Calculated properties

GW (G0W0@HSE06) run on V2MoO8 (Cmm2, no. 35), uniaxial strain ε = -0.75% along [010] finished: calculated E_gap = 2.71 eV
r²SCAN+rVV10+SOC run on SrGa3Al (I4mm, no. 107) finished: calculated E_gap = 0.00 eV
HSE run on AlB2P2As (Imm2), +1% biaxial strain in the (100) plane finished: calculated E_gap = 0.86 eV
GGA-PBEsol run on SiS2 (Pna21) finished: calculated E_gap = 2.95 eV
DFT-LDA run on In4Se3S (Cm, no. 8) finished: calculated E_gap = 0.34 eV
HSE run on KLi4CuO2Se (P4/mmm) finished: calculated E_gap = 2.77 eV
DD-PBE0 run on InAl3P2As2 (R3m, no. 160), P = 6 GPa finished: calculated E_gap = 1.80 eV
HSE run on In5AlN3P3 (P3m1, no. 156), +3.6% shear deformation between [0001] and [1-100] finished: calculated E_gap = 0.00 eV